First-principles data

r²SCAN + SOC gives holes in Na2AuBi in Cmcm (remark: The undoped crystal's own electrons and holes change the coefficient by 10 μV/K or more up to 10¹⁸ per cm³ at 300 K, up to 10¹⁹ at 600 K and up to 10²⁰ at 900 K, and the second set's often at heavier doping and lower temperature too. Those values hang on the gap, and on giving electrons and holes the same relaxation time. r2SCAN usually makes a gap too narrow. HSE06 gives these bands a gap of 0.39 eV) a Seebeck coefficient S at T = 900 K and doping concentration 1e+18 cm⁻³ of 7 μV/K, a Seebeck coefficient S at T = 900 K and doping concentration 1e+19 cm⁻³ of 71 μV/K, a Seebeck coefficient S at T = 900 K and doping concentration 1e+20 cm⁻³ of 219 μV/K and a Seebeck coefficient S at T = 900 K and doping concentration 1e+21 cm⁻³ of 95 μV/K.
r²SCAN + SOC gives p-type conduction in omeiite (OsAs2) in Pnnm (remark: The undoped crystal's own electrons and holes change the coefficient by 10 μV/K or more up to 10¹⁸ per cm³ at 600 K and up to 10¹⁹ at 900 K, and the second set's often at heavier doping and lower temperature too. Those values, of which some even have their sign reversed, hang on the gap, and on giving electrons and holes the same relaxation time. r2SCAN usually makes a gap too narrow. HSE06 gives these bands a gap of 1.20 eV) a Seebeck coefficient S at T = 900 K and doping concentration 1e+18 cm⁻³ of -142 μV/K, a Seebeck coefficient S at T = 900 K and doping concentration 1e+19 cm⁻³ of 291 μV/K, a Seebeck coefficient S at T = 900 K and doping concentration 1e+20 cm⁻³ of 373 μV/K and a Seebeck coefficient S at T = 900 K and doping concentration 1e+21 cm⁻³ of 189 μV/K.
r²SCAN + SOC gives p-type conduction in BiSrO2I in Cmcm a Seebeck coefficient S at T = 900 K and doping concentration 1e+18 cm⁻³ of 798 μV/K, a Seebeck coefficient S at T = 900 K and doping concentration 1e+19 cm⁻³ of 599 μV/K, a Seebeck coefficient S at T = 900 K and doping concentration 1e+20 cm⁻³ of 402 μV/K and a Seebeck coefficient S at T = 900 K and doping concentration 1e+21 cm⁻³ of 210 μV/K.
HSE06 + SOC predicts that electron transport in Ta2BaO6 in Pbam has a Seebeck coefficient S at T = 900 K and doping concentration 1e+18 cm⁻³ of -725 μV/K, a Seebeck coefficient S at T = 900 K and doping concentration 1e+19 cm⁻³ of -527 μV/K, a Seebeck coefficient S at T = 900 K and doping concentration 1e+20 cm⁻³ of -330 μV/K and a Seebeck coefficient S at T = 900 K and doping concentration 1e+21 cm⁻³ of -148 μV/K.
r²SCAN + SOC gives p-type conduction in HoSF in P4/nmm a Seebeck coefficient S at T = 900 K and doping concentration 1e+18 cm⁻³ of 697 μV/K, a Seebeck coefficient S at T = 900 K and doping concentration 1e+19 cm⁻³ of 499 μV/K, a Seebeck coefficient S at T = 900 K and doping concentration 1e+20 cm⁻³ of 308 μV/K and a Seebeck coefficient S at T = 900 K and doping concentration 1e+21 cm⁻³ of 156 μV/K.
r²SCAN + SOC predicts that electron transport in La2SrSe4 in I-42d has a Seebeck coefficient S at T = 900 K and doping concentration 1e+18 cm⁻³ of -754 μV/K, a Seebeck coefficient S at T = 900 K and doping concentration 1e+19 cm⁻³ of -557 μV/K, a Seebeck coefficient S at T = 900 K and doping concentration 1e+20 cm⁻³ of -362 μV/K and a Seebeck coefficient S at T = 900 K and doping concentration 1e+21 cm⁻³ of -185 μV/K.
HSE06 + SOC predicts that electron transport in trigonal NbLiO3 has a Seebeck coefficient S at T = 900 K and doping concentration 1e+18 cm⁻³ of -850 μV/K, a Seebeck coefficient S at T = 900 K and doping concentration 1e+19 cm⁻³ of -652 μV/K, a Seebeck coefficient S at T = 900 K and doping concentration 1e+20 cm⁻³ of -453 μV/K and a Seebeck coefficient S at T = 900 K and doping concentration 1e+21 cm⁻³ of -256 μV/K.
HSE06 predicts that p-type conduction in TaHoBa2O6 in I4/m has a Seebeck coefficient S at T = 900 K and doping concentration 1e+18 cm⁻³ of 866 μV/K, a Seebeck coefficient S at T = 900 K and doping concentration 1e+19 cm⁻³ of 667 μV/K, a Seebeck coefficient S at T = 900 K and doping concentration 1e+20 cm⁻³ of 469 μV/K and a Seebeck coefficient S at T = 900 K and doping concentration 1e+21 cm⁻³ of 271 μV/K.
HSE06 + SOC predicts that electron transport in PdNi3Ti2HfAs4 in Pm has a Seebeck coefficient S at T = 900 K and doping concentration 1e+18 cm⁻³ of -9 μV/K, a Seebeck coefficient S at T = 900 K and doping concentration 1e+19 cm⁻³ of -10 μV/K, a Seebeck coefficient S at T = 900 K and doping concentration 1e+20 cm⁻³ of -17 μV/K and a Seebeck coefficient S at T = 900 K and doping concentration 1e+21 cm⁻³ of -58 μV/K.
r²SCAN + SOC predicts that p-type conduction in sibirskite (CaBO3H) has a Seebeck coefficient S at T = 900 K and doping concentration 1e+18 cm⁻³ of 824 μV/K, a Seebeck coefficient S at T = 900 K and doping concentration 1e+19 cm⁻³ of 626 μV/K, a Seebeck coefficient S at T = 900 K and doping concentration 1e+20 cm⁻³ of 427 μV/K and a Seebeck coefficient S at T = 900 K and doping concentration 1e+21 cm⁻³ of 228 μV/K.
HSE06 + SOC gives p-type conduction in SnBaGe3O9 in P-6c2 a Seebeck coefficient S at T = 900 K and doping concentration 1e+18 cm⁻³ of 806 μV/K, a Seebeck coefficient S at T = 900 K and doping concentration 1e+19 cm⁻³ of 608 μV/K, a Seebeck coefficient S at T = 900 K and doping concentration 1e+20 cm⁻³ of 410 μV/K and a Seebeck coefficient S at T = 900 K and doping concentration 1e+21 cm⁻³ of 210 μV/K.
r²SCAN + SOC gives p-type conduction in Ta2ZnO6 in Pbcn a Seebeck coefficient S at T = 900 K and doping concentration 1e+18 cm⁻³ of 807 μV/K, a Seebeck coefficient S at T = 900 K and doping concentration 1e+19 cm⁻³ of 609 μV/K, a Seebeck coefficient S at T = 900 K and doping concentration 1e+20 cm⁻³ of 411 μV/K and a Seebeck coefficient S at T = 900 K and doping concentration 1e+21 cm⁻³ of 217 μV/K.
r²SCAN + SOC gives p-type conduction in PdHgP2O7 in C2/c (remark: The undoped crystal's own electrons and holes change the coefficient by 10 μV/K or more up to 10¹⁸ per cm³ at 900 K, and the second set's often at heavier doping and lower temperature too. Those values hang on the gap, and on giving electrons and holes the same relaxation time. r2SCAN usually makes a gap too narrow. HSE06 gives these bands a gap of 3.38 eV; The holes are so heavy that they may hop rather than move in bands, which the calculation assumes) a Seebeck coefficient S at T = 900 K and doping concentration 1e+18 cm⁻³ of 818 μV/K, a Seebeck coefficient S at T = 900 K and doping concentration 1e+19 cm⁻³ of 632 μV/K, a Seebeck coefficient S at T = 900 K and doping concentration 1e+20 cm⁻³ of 434 μV/K and a Seebeck coefficient S at T = 900 K and doping concentration 1e+21 cm⁻³ of 233 μV/K.
r²SCAN + SOC gives p-type conduction in hexagonal LaO3H3 a Seebeck coefficient S at T = 900 K and doping concentration 1e+18 cm⁻³ of 706 μV/K, a Seebeck coefficient S at T = 900 K and doping concentration 1e+19 cm⁻³ of 508 μV/K, a Seebeck coefficient S at T = 900 K and doping concentration 1e+20 cm⁻³ of 314 μV/K and a Seebeck coefficient S at T = 900 K and doping concentration 1e+21 cm⁻³ of 146 μV/K.
HSE06 + SOC predicts that electron transport in HgCu2SiTe2Se2 in C2 has a Seebeck coefficient S at T = 900 K and doping concentration 1e+18 cm⁻³ of -452 μV/K, a Seebeck coefficient S at T = 900 K and doping concentration 1e+19 cm⁻³ of -287 μV/K and a Seebeck coefficient S at T = 900 K and doping concentration 1e+20 cm⁻³ of -147 μV/K.
r²SCAN + SOC gives holes in MgAl2GeN4 in I-42m a Seebeck coefficient S at T = 900 K and doping concentration 1e+18 cm⁻³ of 896 μV/K, a Seebeck coefficient S at T = 900 K and doping concentration 1e+19 cm⁻³ of 697 μV/K, a Seebeck coefficient S at T = 900 K and doping concentration 1e+20 cm⁻³ of 499 μV/K and a Seebeck coefficient S at T = 900 K and doping concentration 1e+21 cm⁻³ of 302 μV/K.